Computed values

With HISS, we obtain for an O dangling bond (backed by one Si) with added CH3 near the interface of SiO2 on Si(001) (4.0 Å from interface 1 on the amorphous SiO₂ side) (remark: one site in one model; the site was built around H, so may be tight; a lower structure may be missing; not checked against measurements) a binding energy (positive if bound) relative to a free CH3 radical (Fermi level at the VBM of Si) of 3.40 eV, a binding energy (positive if bound) relative to a free CH3 radical (Fermi level at mid-gap of Si) of 2.70 eV and a binding energy (positive if bound) relative to a free CH3 radical (Fermi level at the CBM of Si) of 2.00 eV.